Computed values

* reaction of TaHBr4 with H2 to form TaH2Br3 and HBr in the gas phase: ωB97X-D3(BJ) entropy of activation at 298 K and 1 bar (singlet pathway, from separated reactants) -104.5 J/(mol K), vibrational zero-point component of Δ‡H on the singlet PES referenced to the separated reactants 7.4 kJ mol⁻¹
* reaction of MoBr4 with CH3OH to form Mo(CH3O)Br3 and HBr in the gas phase: ωB97X-D3(BJ) ΔS‡ for the triplet channel referenced to the isolated reactants (T = 298 K, p = 1 bar) -155.2 J/(mol K), ZPE correction to ΔH‡ (triplet surface, relative to separated reactants) -10.4 kJ mol⁻¹
* the gas-phase protolysis Cu(P(CH3)3)Cp + HCl → Cu(P(CH3)3)Cl + CpH: ωB97X-D3(BJ) entropy of activation at 298 K and 1 bar (singlet pathway, from separated reactants) -151.1 J/(mol K), vibrational zero-point component of Δ‡H on the singlet PES referenced to the separated reactants 1.0 kJ mol⁻¹
* gas-phase oxidative addition of Si2H6 to Rh(Me-amd)(CO)2, giving Rh(Me-amd)(SiH3)2(CO)2, Me-amd: N,N'-dimethylacetamidinate: ωB97X-D3(BJ) entropy of activation at 298 K and 1 bar (singlet pathway, from separated reactants) -175.5 J/(mol K), vibrational zero-point component of Δ‡H on the singlet PES referenced to the separated reactants 5.7 kJ mol⁻¹
* gas-phase formation of VO(SiCl3)Cl2 and SiCl4 from VOCl3 and Si2Cl6 by silylation: ωB97X-D3(BJ) entropy of activation at 298 K and 1 bar (singlet pathway, from separated reactants) -195.9 J/(mol K), vibrational zero-point component of Δ‡H on the singlet PES referenced to the separated reactants 2.2 kJ mol⁻¹
* ligand redistribution RuOF4(g) + BCl3(g) → RuOClF3(g) + BCl2F(g): ωB97X-D3(BJ) entropy of activation at 298 K and 1 bar (singlet pathway, from separated reactants) -166.1 J/(mol K), vibrational zero-point component of Δ‡H on the singlet PES referenced to the separated reactants 0.9 kJ mol⁻¹
* the gas-phase protolysis TaCl3I2 + HI → TaCl2I3 + HCl: ωB97X-D3(BJ) entropy of activation at 298 K and 1 bar (singlet pathway, from separated reactants) -154.8 J/(mol K), vibrational zero-point component of Δ‡H on the singlet PES referenced to the separated reactants -2.8 kJ mol⁻¹
* the gas-phase silylation MoCp2Cl2 + SiH4 → Mo(SiH3)CpCl2 + CpH: ωB97X-D3(BJ) entropy of activation at 298 K and 1 bar (singlet pathway, from separated reactants) -149.0 J/(mol K), vibrational zero-point component of Δ‡H on the singlet PES referenced to the separated reactants -0.8 kJ mol⁻¹
* abstraction reaction SiF4 + GeH3 → SiF3 + GeH3F in the gas phase: ωB97X-D3(BJ) ΔS‡(298 K, 1 bar) relative to separated reactants on the doublet surface -129.5 J/(mol K), ΔZPVE from the separated reactants to the doublet TS 5.1 kJ mol⁻¹
* reaction of MoI4 with CH3OH to form Mo(CH3O)I3 and HI in the gas phase: ωB97X-D3(BJ) ΔS‡ for the triplet channel referenced to the isolated reactants (T = 298 K, p = 1 bar) -154.4 J/(mol K), ZPE correction to ΔH‡ (triplet surface, relative to separated reactants) -11.9 kJ mol⁻¹
* gas-phase abstraction Rh(cod)Cp + F → Rh(cyclo[CH2CH2CHCHCH2CHCHCH])Cp + HF, cod: 1,5-cyclooctadiene: ωB97X-D3(BJ) ΔS‡(298 K, 1 bar) relative to separated reactants on the doublet surface -121.2 J/(mol K), ΔZPVE from the separated reactants to the doublet TS -12.3 kJ mol⁻¹
* gas-phase ligand exchange Cu(P(CH3)3)(acac) + Zn(C2H5)2 → Cu(P(CH3)3)(C2H5) + Zn(C2H5)(acac), acac: acetylacetonate: ωB97X-D3(BJ) entropy of activation at 298 K and 1 bar (singlet pathway, from separated reactants) -211.0 J/(mol K), vibrational zero-point component of Δ‡H on the singlet PES referenced to the separated reactants 0.8 kJ mol⁻¹
* reaction of Al(C2H5)2(OH) with H2O to form Al(C2H5)(OH)2 and C2H6 in the gas phase: ωB97X-D3(BJ) entropy of activation at 298 K and 1 bar (singlet pathway, from separated reactants) -155.2 J/(mol K), vibrational zero-point component of Δ‡H on the singlet PES referenced to the separated reactants 0.4 kJ mol⁻¹
* reaction of Ti(NH2)2Br2 with NH3 to form Ti(NH2)3Br and HBr in the gas phase: ωB97X-D3(BJ) entropy of activation at 298 K and 1 bar (singlet pathway, from separated reactants) -151.1 J/(mol K), vibrational zero-point component of Δ‡H on the singlet PES referenced to the separated reactants -5.8 kJ mol⁻¹
* gas-phase Cp protonolysis CpRh(CH2=CHCH=CH2) + HI → Rh(CH2CHCHCH2)I + CpH: ωB97X-D3(BJ) entropy of activation at 298 K and 1 bar (singlet pathway, from separated reactants) -155.2 J/(mol K), vibrational zero-point component of Δ‡H on the singlet PES referenced to the separated reactants 5.5 kJ mol⁻¹
* reaction of MoOCl3F with HF to form MoOCl2F2 and HCl in the gas phase: ωB97X-D3(BJ) entropy of activation at 298 K and 1 bar (singlet pathway, from separated reactants) -148.1 J/(mol K), vibrational zero-point component of Δ‡H on the singlet PES referenced to the separated reactants -2.1 kJ mol⁻¹
* vapor-phase conversion of Mo(CH2CHCHCH2)2 into Mo(CH2CHCHCH2)2(SiH3)2 via Si2H6 oxidative addition: ωB97X-D3(BJ) ΔS‡ for the triplet channel referenced to the isolated reactants (T = 298 K, p = 1 bar) -182.1 J/(mol K), ZPE correction to ΔH‡ (triplet surface, relative to separated reactants) 6.7 kJ mol⁻¹
* gas-phase activation of CH4 by Ir(Me-amd)(CO)2 to give the oxidative addition product IrH(Me-amd)(CH3)(CO)2, Me-amd: N,N'-dimethylacetamidinate: ωB97X-D3(BJ) entropy of activation at 298 K and 1 bar (singlet pathway, from separated reactants) -130.9 J/(mol K), vibrational zero-point component of Δ‡H on the singlet PES referenced to the separated reactants -3.5 kJ mol⁻¹
* Mo(N(CH3)2)4 + Si2H6 → Mo(N(CH3)2)3(SiH3) + SiH3N(CH3)2 (silylation, gas phase): ωB97X-D3(BJ) entropy of activation at 298 K and 1 bar (singlet pathway, from separated reactants) -211.1 J/(mol K), vibrational zero-point component of Δ‡H on the singlet PES referenced to the separated reactants 16.8 kJ mol⁻¹